(101)-oriented Ca5Pd4Ag surface (No. 123), thickness t = 13.7 Å
functional: GGA-PBEsol
surface energy: 1.23 J/m²

beta1-Cu3Al, substitutional Ir impurity at the Al site, substituted fraction x = 1/8
functional: r²SCAN
density of states within about 0.4 eV of the Fermi level: 0.275 states/eV per atom

ordered Sr0.75Ca0.25ZrN2 (No. 12)
functional: MACE-MPA-0 (machine-learned potential)
highest zone-centre vibration of the computed cell: 609.6 cm⁻¹

Au2Ag8Zn (No. 12)
functional: HSE
remark: doubtful: it includes the strain energy of another functional's geometry
formation energy: -0.04 eV per atom

(010)-oriented HgN2 surface (No. 12), thickness t = 8.7 Å
functional: HSE
electron affinity: 2.93 eV

PtNi3Al6 (No. 156)
functional: EAM (force field)
elastic constant C44: 16.26 GPa
Poisson's ratio (Hill average): 0.433
longitudinal speed of sound in a polycrystal: 4.158 km/s
transverse speed of sound in a polycrystal: 1.425 km/s
elastic Debye temperature: 192.2 K

MnCo3B2 (Fmm2), neutral B vacancy, 36-atom cell
functional: GGA-PBEsol
density of states within about 0.4 eV of the Fermi level: 0.849 states/eV per atom
spin polarisation near the Fermi level: -15.78 %
net spin moment of the cell: 30.52 μB
largest spin moment on one atom: 2.321 μB

Mo, thin film exposing the (001) face, roughly 8 angstroms thick
functional: HSE12s
computed band gap: 0.00 eV